First-principles data

La<sub>2</sub>BiTe(11-20) slab (No. 166), film 9.2 angstroms in thickness | GGA-PBEsol | work function: 3.24 eV
PtCu<sub>3</sub>(0001) slab (No. 194), film 8.4 angstroms in thickness | DFT-LDA | work function: 5.40 eV
SrRh<sub>2</sub>Ga<sub>2</sub>(100) slab (No. 139), film 8.6 angstroms in thickness | SOGGA | work function: 3.66 eV
Mg5Zn (P-6m2), (11-20) surface, 9.4 Å film | MS0 | work function: 3.43 eV
WSi (P4/nmm), (110) surface, 11.2 Å film | rev-vdW-DF2 | work function: 4.75 eV
AuSn<sub>5</sub>P<sub>4</sub>(100) slab (No. 139), film 3.9 angstroms in thickness | HSEsol | work function: 4.79 eV
Y<sub>3</sub>PtZn<sub>3</sub>Si<sub>2</sub>, (10-10) surface slab, thickness ≈ 12 Å, indices referred to the ordered cell, Lu substituted for the outermost Y | AM05 | work function: 2.84 eV
Sc6SiSe5, (010) film, about 12 Å thick ({110} on the underlying cubic axes), with Al for the outermost Sc | MS-PBEl | work function: 4.46 eV
MgInSnBi(110) slab (No. 99), film 14.6 angstroms in thickness | r²SCAN+SOC | work function: 3.95 eV
TiAl(010) slab (No. 51), film 17.4 angstroms in thickness | r²SCAN+D3(BJ)-ATM | work function: 4.02 eV
MgNiO<sub>3</sub>(001) slab (No. 62), film 7.3 angstroms in thickness | GGA-PBEsol | work function: 6.04 eV
WSi<sub>2</sub>C<sub>3</sub>(100) slab (No. 44), film 9.1 angstroms in thickness | r²SCAN+SOC | work function: 4.76 eV